First-principles data

Compound; Space group; System; Method; Result
hexagonal indium lead antimonide (InPbSb); P63mc; -; DFT-r2SCAN; "ρ_calc 7.725 g/cc; mean nearest-neighbor separation 3.068 Å; cell length a 4.398 Å; c-axis lattice parameter 11.39 Å; mean distance between the lead site and the 6 closest atoms 3.248 Å"
MoZrVS6; P3m1; -; rev-vdW-DF2; "ρ_calc 4.236 g/cc; mean nearest-neighbor separation 2.452 Å; cell length a 3.381 Å; c-axis lattice parameter 17.04 Å; mean distance between the molybdenum site and the 6 closest atoms 2.451 Å"
orthorhombic FeSnPb intermetallic; Ima2; antiferromagnetic order between adjacent (100) planes; DFT-r2SCAN; "ρ_calc 9.858 g/cc; mean nearest-neighbor separation 2.817 Å"
monoclinic ZrTa3Si3Ge; Pm; -; DFT-r2SCAN; "ρ_calc 10.26 g/cc; mean nearest-neighbor separation 2.530 Å; cell length a 5.064 Å; length of lattice vector b 3.779 Å; c-axis lattice parameter 7.143 Å; β (conventional cell) 110.5 deg"
orthorhombic indium gallium scandium phosphide (In4GaScP6); Pmm2; -; DFT-r2SCAN; "ρ_calc 4.230 g/cc; mean nearest-neighbor separation 2.492 Å; cell length a 4.117 Å; length of lattice vector b 12.43 Å; c-axis lattice parameter 5.828 Å; mean distance between the phosphorus site and the 4 closest atoms 2.529 Å"
Sc3Co4Cu; R-3m; -; DFT-r2SCAN; "ρ_calc 6.549 g/cc; mean nearest-neighbor separation 2.524 Å; cell length a 4.273 Å; c-axis lattice parameter 20.89 Å; mean distance between the copper site and the 14 closest atoms 2.747 Å"
triclinic aluminum sulfide (AlS2); P-1; -; HSE06+D3; "ρ_calc 2.162 g/cc; mean nearest-neighbor separation 2.192 Å; cell length a 3.657 Å; length of lattice vector b 5.411 Å; c-axis lattice parameter 7.358 Å; mean distance between the aluminum site and the 4 closest atoms 2.273 Å"
trigonal ScHf3C2Te2; P3m1; -; DFT-r2SCAN; "ρ_calc 10.11 g/cc; mean nearest-neighbor separation 2.483 Å; cell length a 3.522 Å; c-axis lattice parameter 13.15 Å; mean distance between the tellurium site and the 6 closest atoms 2.942 Å"